Calculated properties

Ga3AlP4 (space group P-43m, No. 215), Pd_Al, an ordered alloy; HSE; nearest-neighbour Pd–P distance, charge state +1: 2.31 Å; Pd dopant offset from the lattice site at q = +1: 0.25 Å; nearest-neighbour Pd–P distance, charge state -2: 2.34 Å; Pd dopant offset from the lattice site at q = -2: 0.01 Å; nearest-neighbour Pd–P distance, charge state -3: 2.32 Å; Pd dopant offset from the lattice site at q = -3: 0.01 Å